{"compound": "layered hexagonal (held flat) Al0.75Sc0.25N with Lu on 2.08% of the cation sites", "system": "stress-free, one quasi-random Al35Sc12LuN48 cell", "method": "r2SCAN+rVV10", "remark": "not checked against measurements", "E − Ewz [meV per formula unit]": 113.0}